First-principles data

Task: estimate the PBEsol result for the (110) surface of In6P2As3Sb [P2/m] (3.4 Å film).
Answer: E_surf 0.7 J/m2

Task: estimate the PBEsol result for CoYSb2(101) surface [P4/nmm] (7.8 Å thick layer).
Answer: E_surf 1.0 J/m2

Q: What does PBEsol give for the (001) surface of TiSe2 [Fd-3m] (10.0 Å film)?
A: The E_surf is 0.5 J/m2.

Q: What does LDA give for chromium nitride(11-20) surface [P63/mmc] (6.6 Å thick layer) (remark: doubtful: it includes the strain energy of another functional's geometry)?
A: The E_surf is 3.3 J/m2.

Task: estimate the PBEsol result for the (110) surface of NbRuCu [I4mm] (9.1 Å film).
Answer: E_surf 2.2 J/m2

Q: What does PBEsol give for the (100) surface of Pd5Se [C2/m] (11.5 Å film)?
A: The E_surf is 1.3 J/m2.

Task: estimate the PET-MAD-S 1.6+D3(BJ) (machine-learned potential) result for In2ScYN4(110) surface [P4mm] (9.4 Å thick layer).
Answer: E_surf 1.2 J/m2

Q: What does LDA give for the (10-10) surface of Pb5CdS6 [P-3m1] (3.6 Å film) (remark: doubtful: it includes the strain energy of another functional's geometry)?
A: The E_surf is 0.6 J/m2.

Task: estimate the r²SCAN result for ordered BaS0.2Se0.8(100) surface [Immm] (9.2 Å thick layer).
Answer: E_surf 0.7 J/m2

Task: estimate the HSE06 result for La5NS4(100) surface [I4/mmm] (8.1 Å thick layer) (remark: doubtful: it includes the strain energy of another functional's geometry).
Answer: E_surf 0.9 J/m2

Task: estimate the PBEsol result for Zn2Sr(10-10) surface [P63/mmc] (10.0 Å thick layer).
Answer: E_surf 0.6 J/m2

Q: What does PET-OMat-S (machine-learned potential) give for ZrNi2Ge2(100) surface [I4/mmm] (7.6 Å thick layer)?
A: The E_surf is 1.7 J/m2.

Q: What does r²SCAN give for the (001) surface of Ba3Cu2Si4 [C2/m] (8.7 Å film)?
A: The E_surf is 0.9 J/m2.

Task: estimate the HSE06 result for SnCo2Zr2(101) surface [P4/mbm] (11.9 Å thick layer) (remark: doubtful: it includes the strain energy of another functional's geometry).
Answer: E_surf 1.9 J/m2

Task: estimate the LDA result for TiSiGe(010) surface [Fdd2] (4.3 Å thick layer) (remark: doubtful: it includes the strain energy of another functional's geometry).
Answer: E_surf 1.9 J/m2

Q: What does optB88-vdW give for Ga4Ba9(110) surface [I4/m] (9.4 Å thick layer) (remark: doubtful: it includes the strain energy of another functional's geometry)?
A: The E_surf is 0.6 J/m2.

Q: What does PET-OMAD-S (machine-learned potential) give for HgRbSbSe3(001) surface [P21/c] (8.4 Å thick layer)?
A: The E_surf is 0.2 J/m2.

Task: estimate the mBEEF result for Pd2SrP4(100) surface [I4/mmm] (10.3 Å thick layer) (remark: doubtful: it includes the strain energy of another functional's geometry).
Answer: E_surf 0.4 J/m2

Task: estimate the r²SCAN result for Nb8TaTi2(110) surface [C2/m] (8.6 Å thick layer).
Answer: E_surf 2.4 J/m2

Q: What does PBEsol give for RhSc3(100) surface [Pnma] (9.8 Å thick layer)?
A: The E_surf is 1.5 J/m2.

Q: What does r²SCAN+D3(BJ)-ATM give for HfCuNS(11-20) surface [R-3m] (7.2 Å thick layer)?
A: The E_surf is 1.3 J/m2.

Task: estimate the SevenNet-l3i5 (machine-learned potential) result for Ni2ZrSc(110) surface [Fm-3m] (8.9 Å thick layer).
Answer: E_surf 0.9 J/m2

Task: estimate the HSEsol result for LaPTe(010) surface [Pnma] (8.0 Å thick layer) (remark: doubtful: it includes the strain energy of another functional's geometry).
Answer: E_surf 0.8 J/m2

Q: What does PBEsol give for potassium cyanamide(100) surface [C2/m] (8.1 Å thick layer)?
A: The E_surf is 0.5 J/m2.

Q: What does MACE-MPA-0 (machine-learned potential) give for NiCoRu(010) surface [Pmm2] (5.3 Å thick layer)?
A: The E_surf is 2.6 J/m2.

Q: What does PBEsol give for the (110) surface of MgSc3Fe2 [P4/mmm] (6.6 Å film)?
A: The E_surf is 1.6 J/m2.

Q: What does r²SCAN give for the (110) surface of Rb2PdCl3I [Amm2] (6.2 Å film)?
A: The E_surf is 0.2 J/m2.

Q: What does MACE-MPA-0 (machine-learned potential) give for Al2Ag2Co(11-20) surface [R3m] (4.2 Å thick layer)?
A: The E_surf is 1.0 J/m2.

Q: What does SCAN give for ordered Rb0.8K0.2H(11-20) surface [R-3m] (8.3 Å thick layer) (remark: doubtful: it includes the strain energy of another functional's geometry)?
A: The E_surf is 0.3 J/m2.

Q: What does SG4 give for GaAu(110) surface [Pnma] (7.8 Å thick layer) (remark: doubtful: it includes the strain energy of another functional's geometry)?
A: The E_surf is 1.0 J/m2.

Task: estimate the r²SCAN result for PdIr2Cr(11-20) surface [R-3m] (13.4 Å thick layer).
Answer: E_surf 2.7 J/m2

Task: estimate the r²SCAN+SOC result for Au3Zr(100) surface [Pmmn] (4.8 Å thick layer) (remark: doubtful: it includes the strain energy of another functional's geometry).
Answer: E_surf 1.2 J/m2